Cl2 on an a-SiO2 surface with an OH density of 4.1 nm⁻² (adsorbed without dissociation, 0.69/nm²) was studied in rev-vdW-DF2//r²SCAN+rVV10 (remark: the same calculation in r2SCAN+rVV10 missed its lab check; one small patch, and a learned potential made the glass; the surface is metastable, as it has a lower form), where its adsorption energy (negative if bound) equals -0.42 eV.